Computed values

amorphous In-Ga-Zn oxide (In:Ga:Zn = 3:2:1), Ga atom (bonded to 4 O; 3.56 Å from the defect) at an O vacancy (charge +2; the missing O was bonded to 1 In, 1 Ga and 1 Zn; nearest metals Ga at 2.2 Å, In at 2.5 Å, Zn at 2.6 Å, In at 3.1 Å and Ga at 3.5 Å) | r2SCAN meta-GGA (remark: such values missed their lab check; a learned potential made the glass; the sign means little, as η is near 1) | quadrupole interaction constant C_Q of the ⁷¹Ga nucleus: 20.6 MHz | EFG tensor asymmetry: 0.91
amorphous oxide of In and Ga in the atomic ratio 3:1, Ga atom (bonded to 5 O; 3.13 Å from the defect) at an O vacancy holding one H (charge -1; as H on metal; the missing O was bonded to 3 In and 1 Ga; nearest metals In at 1.9 Å, In at 2.0 Å, Ga at 2.1 Å, In at 2.7 Å and Ga at 3.7 Å) | LAK on r2SCAN geometries (remark: such values missed their lab check; a learned potential made the glass; it may ionize in a larger cell; metals trap two of the electrons, and in HSE06 such forms are almost never as stable as charge +1; the sign means little, as η is near 1) | quadrupole interaction constant C_Q of the ⁷¹Ga nucleus: 9.3 MHz